Computed values

| compound | space group | functional | electrons per atom (filled shells, N 2p) | band centre from the valence band top (filled shells, N 2p) [eV] | electrons per atom (filled shells, S 3p) | band centre from the valence band top (filled shells, S 3p) [eV] |
|---|---|---|---|---|---|---|
| C8H14N4OS | P-1 | r2SCAN+rVV10 | 3.3 | -4.45 | 3.8 | -2.68 |